1. Si: the Si(001) surface with 2 Ge, 1 Sb and 1 Si added, structure 86f10c: PBEsol E_rel (start = 0) -1.75 eV